DFT results

Crystal  Space group  Functional  ΔEf [eV/atom]
Ga2In2P3Sb  Cmm2  PBEsol  -0.2
Ag2AlCu2InTi2  P-4m2  BEEF-vdW  0.0